1. adsorbed palladium cluster of 3 atoms on clean RuAl(110), lowest-energy structure lying parallel to the surface: PBEsol shortest Pd-Pd distance within the cluster 2.66 Å, shortest distance to a surface Al atom 2.40 Å, net Bader charge on the cluster -1.86 e, net Hirshfeld spin moment on the cluster 0.0 μB, adhesion energy against the free cluster frozen in this shape (positive if bound) 10.65 eV
2. Pd_4 on bare CoSi₂(111) terminated by a Si-Co-Si trilayer, most stable 3D or vertical isomer: r2SCAN+rVV10 shortest Pd-Pd distance within the cluster 2.62 Å, shortest distance to a surface Si atom 2.44 Å, net Bader charge on the cluster -1.18 e, net Hirshfeld spin moment on the cluster 0.0 μB, adhesion energy against the free cluster frozen in this shape (positive if bound) 9.68 eV
3. adsorbed palladium cluster of 6 atoms on clean ZrN(100), most stable 3D or vertical isomer: r2SCAN+rVV10 shortest Pd-Pd distance within the cluster 2.64 Å, shortest distance to a surface N atom 2.09 Å, net Bader charge on the cluster -2.14 e, net Hirshfeld spin moment on the cluster 0.0 μB, adhesion energy against the free cluster frozen in this shape (positive if bound) 13.54 eV